chalcopyrite BeCN₂; HSE06 hybrid DFT; calculated minimum direct energy gap: 5.18 eV; D_calc: 3.38 g/cm3
RbZnP [P63/mmc]; HSE06 hybrid DFT; calculated minimum direct energy gap: 1.42 eV; calculated electronic band gap E_g with SOC included: 1.40 eV
MgNiO₃ [P3̄1c]; HSE06 hybrid DFT; calculated minimum direct energy gap: 2.86 eV
Ba₄LaSbSe₄ [I4/m]; r²SCANh; calculated minimum direct energy gap: 1.52 eV; calculated electronic band gap E_g with SOC included: 1.41 eV; D_calc: 5.13 g/cm3; E_compound − E_competing phases: 52 meV per atom
anti-Ruddlesden–Popper Ca₄As₂O [I4/mmm]; HSE06 hybrid DFT; calculated minimum direct energy gap: 2.20 eV; calculated electronic band gap E_g with SOC included: 1.84 eV
LiCdInI₃Br [Pnma]; HSE06 hybrid DFT; calculated minimum direct energy gap: 2.71 eV; calculated electronic band gap E_g with SOC included: 2.50 eV
SrRuO₄ [I4₁/a]; HSE06 hybrid DFT; calculated minimum direct energy gap: 2.23 eV
CsCuThTe3 [Cmcm]; HSE06 hybrid DFT; calculated minimum direct energy gap: 1.81 eV; calculated electronic band gap E_g with SOC included: 1.54 eV
Tm2YSiO5N [Cc]; HSE06 hybrid DFT (remark: 4f levels left out); calculated minimum direct energy gap: 5.65 eV; calculated electronic band gap E_g with SOC included: 5.57 eV
GeOsS [Pmn2₁]; HSE06 hybrid DFT; calculated minimum direct energy gap: 1.76 eV; calculated electronic band gap E_g with SOC included: 1.31 eV
La₄Mn₃O₁₂ [C2/m]; HSE06 hybrid DFT; calculated minimum direct energy gap: 3.58 eV
B₄As₄S₇ [P1̄]; HSE06 hybrid DFT; calculated minimum direct energy gap: 2.98 eV